Simulation summary

With r²SCAN, we obtain for IrY₆O₁₂(0001) in R3̄ (3 O termination above 3 O and 3 Y, from the bulk band edges) an E_vac − E_VBM of 6.06 eV.
Calculations on the (010) surface of CsH3P2O6 in P-1 (ending in half a plane of H2O2 over Cs (out of CsH) and O, from the bulk band edges) with HSE yield an E_vac − E_VBM of 6.40 eV.